Simulation summary

With rev-vdW-DF2, we obtain for RuH(PF3) adsorbed on RuAl(110) exposing both Al and Ru atoms (remark: a ligand is bound by another atom than usual) a shortest Ru-Ru bond length at the adsorbate/surface interface of 2.31 angstrom, a shortest Ru-Al distance (adsorbate Ru, surface Al) of 2.44 angstrom, a shortest P-Ru distance (adsorbate P, surface Ru) of 2.15 angstrom, a shortest H-Ru distance (adsorbate H, surface Ru) of 1.81 angstrom, a maximum F–P bond distance in the adsorbate of 1.72 angstrom and a d(Ru–F) in the adsorbate of 2.27 angstrom.